First-principles data

formula	symmetry	functional	result
CsLiS	P4/nmm	DFT-PBEsol	long-wavelength refractive index n_∞ averaged over polarisation directions 2.091; birefringence n_∥ − n_⊥ relative to the optic axis -0.061
KB2NbO6	R-3	DD-r2SCANH	calculated minimum direct band gap 5.826 eV